We ran LDA on In$_{Ge}$ (4-fold site) in Ge$_{3}$Si$_{3}$N$_{8}$ (Imm2) (1 out of 6) and found that its substitution energy E$_{sub}$ is 2.9 eV. We ran PBEsol on a (001) slab of Ru-Co-Al compound RuCoAl (Cmcm) (slab thickness = 8.5 Å) and found that its workfunction is 4.8 eV. When a (010) slab of tantalum niobium phosphide (TaNbP$_{4}$) (Cm) (slab thickness = 8.2 Å) is calculated with PBE, the workfunction is 4.5 eV. When the (100) surface of LaRhGe3 (I4mm) (8.8 Å film) is calculated with PBEsol, the density of states within about 0.2 eV of the Fermi energy is 0.482 states/eV per atom. We ran PET-OMat-S (machine-learned potential) on Hf$_{Th}$ in Th-Au compound ThAu (Cmcm) (1 out of 12) and found that its substitution energy E$_{sub}$ is 0.7 eV. When a (11$\bar{2}$0) slab of Pd-Ni-In compound PdNiIn$_{3}$ (P3m1) (slab thickness = 4.4 Å) is calculated with PBEsol, the workfunction is 4.4 eV. We ran PBEsol on a (001) slab of hafnium titanium oxide (HfTiO$_{4}$) (P2/c) (slab thickness = 5.0 Å) and found that its ionisation energy is 6.1 eV. We ran PBEsol on S$_{As}$ in CuPt-type Ga$_{2}$AsSb (1 out of 7) and found that its substitution energy E$_{sub}$ is 0.2 eV. We ran MACE-MPA-0 (machine-learned potential) on a (100) slab of MgGeO$_{3}$ (C2/m) (slab thickness = 12.4 Å) and found that its specific surface energy is 0.3 J/m^2. When the (010) surface of GaAl3As4 (Cm) (8.0 Å film) is calculated with r2SCAN, the E$_{vac}$ − E$_{CBM}$ is 3.8 eV. When a (100) slab of matlockite-type SmOCl (slab thickness = 3.9 Å) is calculated with r2SCAN, the specific surface energy is 0.3 J/m^2. We ran MACE-MPA-0 (machine-learned potential) on N substituting for S (site 3 of 3) in Sn2S3Se (Imm2) (1 in 12) and found that its substitution energy E$_{sub}$ is 2.5 eV. When the (110) surface of alpha-Sn (Fd-3m) (9.5 Å film, hydrogen-capped) is calculated with LDA, the nucleus-to-nucleus film thickness excluding hydrogen atoms is 6.751 Å and the smallest separation between two non-hydrogen atoms is 2.778 Å. When a (001) slab of indium gallium aluminum nitride (InGaAlN$_{3}$) (P2$_{1}$) (slab thickness = 4.9 Å) is calculated with LDA, the ionisation energy is 6.1 eV. When Sc4AlN5 (I4/m) is calculated with PBEsol, the compression modulus is 221 GPa. When the (11-20) surface of GeSiCSn (R3m) (7.4 Å film) is calculated with PBEsol, the E$_{vac}$ − E$_{CBM}$ is 4.4 eV.